{"formula": "InGaZnO₄ (amorphous)", "case": "O atom (bonded to 1 Ga and 3 Zn; 3.43 Å from the defect) at an O vacancy holding one H (charge -1; as H on metal; the missing O was bonded to 3 In and 1 Ga; nearest metals Ga at 1.5 Å, Zn at 1.9 Å, Ga at 2.2 Å, Zn at 3.2 Å and Ga at 3.3 Å)", "xc": "LAK on r2SCAN geometries", "remark": "such values missed their lab check; a learned potential made the glass; metals trap two of the electrons, and in HSE06 such forms are almost never as stable as charge +1", "¹⁷O QCC (C_Q) [MHz]": -2.30}